HSE06+rVV10 on r2SCAN+rVV10 geometries run on Ti adatom on free-standing graphene with a divacancy having 4 edge C atoms substituted by O (remark: the same calculation in r2SCAN+rVV10 missed its lab check) finished: energy at the penetration transition state, referenced to the free atom = -1.91 eV, saddle-point energy for permeation through the sheet, relative to an adatom on the pristine sheet = -0.57 eV
rev-vdW-DF2 on r2SCAN+rVV10 geometries run on one W atom on free-standing monolayer h-BN with a six-atom hole (one ring) whose 6 rim atoms each carry one H (remark: the same calculation in r2SCAN+rVV10 missed its lab check; the top is a crossing of two electronic states) finished: energy at the penetration transition state, referenced to the free atom = -0.40 eV, saddle-point energy for permeation through the sheet, relative to an adatom on the pristine sheet = -0.06 eV
HSE06+rVV10 on r2SCAN+rVV10 geometries run on single gold adatom on suspended monolayer GaSe without defects (remark: the same calculation in r2SCAN+rVV10 missed its lab check; may not be converged) finished: energy at the penetration transition state, referenced to the free atom = 0.12 eV
rev-vdW-DF2 on r2SCAN+rVV10 geometries run on single yttrium adatom on suspended monolayer InSe without defects (remark: the same calculation in r2SCAN+rVV10 missed its lab check; may not be converged) finished: energy at the penetration transition state, referenced to the free atom = -2.37 eV
RPBE on r2SCAN+rVV10 geometries run on Cu adatom on free-standing graphene with a H-passivated six-atom pore (one ring missing), one H on each of the 6 rim atoms (remark: the same calculation in r2SCAN+rVV10 missed its lab check; the top is a crossing of two electronic states) finished: energy at the penetration transition state, referenced to the free atom = 0.86 eV, saddle-point energy for permeation through the sheet, relative to an adatom on the pristine sheet = 0.75 eV
RPBE on r2SCAN+rVV10 geometries run on single Hf atom on freestanding pristine monolayer 1H-MoSe2 (remark: the same calculation in r2SCAN+rVV10 missed its lab check; the top is a crossing of two electronic states; a lower path may be missing; the highest hop lies on one face, not in the crossing) finished: energy at the penetration transition state, referenced to the free atom = -1.15 eV
r2SCAN+rVV10 run on single Mo atom on freestanding 1T-ZrS2 monolayer with two S vacancies at nearest sites on opposite faces (remark: this method missed its lab check; may not be converged; includes a lasting relaxation of the sheet; the empty opening is metastable) finished: energy at the penetration transition state, referenced to the free atom = -2.54 eV, saddle-point energy for Mo permeation through the sheet, relative to bulk Mo = 3.45 eV, saddle-point energy for permeation through the sheet, relative to an adatom on the pristine sheet = 1.02 eV
HSE06+rVV10 on r2SCAN+rVV10 geometries run on Ir single atom on pristine 1T-phase PtSe2 monolayer, free-standing (remark: the same calculation in r2SCAN+rVV10 missed its lab check; may not be converged) finished: energy at the penetration transition state, referenced to the free atom = -2.48 eV
RPBE on r2SCAN+rVV10 geometries run on single V atom on freestanding pristine monolayer 1H-WS2 (remark: the same calculation in r2SCAN+rVV10 missed its lab check) finished: energy at the penetration transition state, referenced to the free atom = 1.63 eV
RPBE on r2SCAN+rVV10 geometries run on Nb adatom on freestanding h-BN (monolayer) with a four-atom pore, made by removing one N and its three neighbours, with each of the 6 rim atoms capped by a single H (remark: the same calculation in r2SCAN+rVV10 missed its lab check) finished: energy at the penetration transition state, referenced to the free atom = 0.47 eV, saddle-point energy for permeation through the sheet, relative to an adatom on the pristine sheet = 0.94 eV
rev-vdW-DF2 on r2SCAN+rVV10 geometries run on lone indium atom on a free-standing one-layer 1H-MoSe2 membrane with one vacant Se column (two Se atoms missing) (remark: the same calculation in r2SCAN+rVV10 missed its lab check; the top is a crossing of two electronic states) finished: energy at the penetration transition state, referenced to the free atom = 0.41 eV, saddle-point energy for permeation through the sheet, relative to an adatom on the pristine sheet = 1.48 eV
rev-vdW-DF2 on r2SCAN+rVV10 geometries run on Pt single atom on pristine 1T-phase ZrS2 monolayer, free-standing (remark: the same calculation in r2SCAN+rVV10 missed its lab check; may not be converged) finished: energy at the penetration transition state, referenced to the free atom = -2.87 eV
r2SCAN+rVV10 run on single Ta atom on freestanding pristine monolayer 1H-WS2 (remark: this method missed its lab check) finished: energy at the penetration transition state, referenced to the free atom = -0.40 eV, saddle-point energy for Ta permeation through the sheet, relative to bulk Ta = 7.90 eV
r2SCAN+rVV10 run on one Al atom on a free-standing octahedral (1T) SnS2 monolayer missing one S atom from its upper face (remark: this method missed its lab check; may not be converged; the highest hop lies on one face, not in the crossing) finished: energy at the penetration transition state, referenced to the free atom = -2.38 eV, saddle-point energy for Al permeation through the sheet, relative to bulk Al = 1.36 eV, saddle-point energy for permeation through the sheet, relative to an adatom on the pristine sheet = 1.24 eV
r2SCAN+rVV10 run on single Cr atom on suspended h-BN monolayer containing one Stone-Wales (5-7-7-5) defect (remark: this method missed its lab check; the atom heals the defect; the highest hop lies on one face, not in the crossing) finished: energy at the penetration transition state, referenced to the free atom = -0.05 eV, saddle-point energy for Cr permeation through the sheet, relative to bulk Cr = 3.70 eV, saddle-point energy for permeation through the sheet, relative to an adatom on the pristine sheet = 0.21 eV
r2SCAN+rVV10 run on one Mo atom on free-standing monolayer h-BN with a six-atom hole (one ring) whose 6 rim atoms each carry one H (remark: this method missed its lab check; the top is a crossing of two electronic states) finished: energy at the penetration transition state, referenced to the free atom = 0.46 eV, saddle-point energy for Mo permeation through the sheet, relative to bulk Mo = 6.46 eV, saddle-point energy for permeation through the sheet, relative to an adatom on the pristine sheet = 0.71 eV
rev-vdW-DF2 on r2SCAN+rVV10 geometries run on lone zinc atom on a free-standing one-layer GaSe membrane with one missing Se atom in the top face (remark: the same calculation in r2SCAN+rVV10 missed its lab check; may not be converged) finished: energy at the penetration transition state, referenced to the free atom = 0.94 eV, saddle-point energy for permeation through the sheet, relative to an adatom on the pristine sheet = 1.05 eV
r2SCAN+rVV10 run on single Zr adatom on a free-standing h-BN monolayer containing a divacancy (remark: this method missed its lab check; an electronic state is unsure) finished: energy at the penetration transition state, referenced to the free atom = -7.89 eV, saddle-point energy for Zr permeation through the sheet, relative to bulk Zr = -1.93 eV, saddle-point energy for permeation through the sheet, relative to an adatom on the pristine sheet = -6.88 eV
rev-vdW-DF2 on r2SCAN+rVV10 geometries run on one P atom on free-standing pristine monolayer h-BN (remark: r2SCAN+rVV10 missed the one such barrier measured; bonds of the sheet break open; the guest pulls one of the sheet's atoms from its place; partly strain, at r2SCAN+rVV10's lattice constant) finished: E_TS for permeation (relative to the free atom) = 5.48 eV
HSE06+rVV10 on r2SCAN+rVV10 geometries run on one Mg atom on a free-standing octahedral (1T) HfSe2 monolayer missing one Se atom from its upper face (remark: the same calculation in r2SCAN+rVV10 missed its lab check; may not be converged) finished: energy at the penetration transition state, referenced to the free atom = 1.06 eV, saddle-point energy for permeation through the sheet, relative to an adatom on the pristine sheet = 2.15 eV
rev-vdW-DF2 on r2SCAN+rVV10 geometries run on Fe adatom on free-standing graphene with a H-passivated six-atom pore (one ring missing), one H on each of the 6 rim atoms (remark: the same calculation in r2SCAN+rVV10 missed its lab check; a lower path may be missing) finished: energy at the penetration transition state, referenced to the free atom = 0.17 eV, saddle-point energy for permeation through the sheet, relative to an adatom on the pristine sheet = 0.72 eV
rev-vdW-DF2 on r2SCAN+rVV10 geometries run on single C atom on a freestanding h-BN monolayer with one B vacancy (remark: r2SCAN+rVV10 missed the one such barrier measured; partly strain, at r2SCAN+rVV10's lattice constant) finished: E_TS for permeation (relative to the free atom) = -13.57 eV
r2SCAN+rVV10 run on isolated sulfur atom on freestanding graphene with a one-ring, six-atom nanopore whose 6 rim carbons are replaced by oxygen (remark: r2SCAN+rVV10 missed the one such barrier measured) finished: E_TS for permeation (relative to the free atom) = -0.01 eV
HSE06+rVV10 on r2SCAN+rVV10 geometries run on Cu single atom on pristine 1T-phase ZrS2 monolayer, free-standing (remark: the same calculation in r2SCAN+rVV10 missed its lab check; may not be converged) finished: energy at the penetration transition state, referenced to the free atom = -0.13 eV